Computed values

Calculations on the gas-phase ion-pair formation e⁻ + V(O)Me3 → V(O)Me2⁻ + CH3⁺ + e⁻ with B2GP-PLYP-D3(BJ)//ωB97X-D3(BJ) (remark: not checked against measurements) yield a minimum energy thermochemically required for the reaction at 0 K of 11.15 eV.
With transition-state theory on ωB97M-V//r²SCAN+rVV10, we obtain for the reaction BuSH → SBu* + H* (by S-H scission, opening one of the surface's Si-O bonds; BuSH = butanethiol) on fluorine-functionalized amorphous SiO2 at a coverage of 4.1 F/nm² (cell footprint 1.45 nm², gas pressure set to 10 Pa) (remark: r2SCAN+rVV10 missed its lab check on sticking probabilities; an unconfirmed saddle; one patch of a glass that a learned potential made; the slab has a lower form; with estimated vibrations) an Arrhenius activation energy for reaction from the adsorbed state (250 °C) of 1.86 eV, a lg(k/s⁻¹) for the reaction starting from the adsorbed state, 250 °C of -5.5, a log10(k_−1/s⁻¹) for the reverse step at 250 °C of 0.3 and a log10(r_fwd / s⁻¹) per site at 250 °C, reverse reaction neglected of -12.4.
Calculations on an isolated pair of neutral C and Zr atoms (lowest electronic state found, spin-unrestricted) with scalar-relativistic CCSD(T) (remark: unlike r2SCAN's) yield a N↑ − N↓ at 0.35 Å separation of 2, a N↑ − N↓ at 0.5 Å separation of 2 and a N↑ − N↓ at 0.6 Å separation of 2.
With r2SCAN, we obtain for layered hexagonal AlN, held flat (film constrained in plane to the (0001) net of the wurtzite phase, equibiaxial strain 0%) (remark: not checked against measurements) a cell parameter a of 3.107 Å and a lattice constant c of 4.405 Å.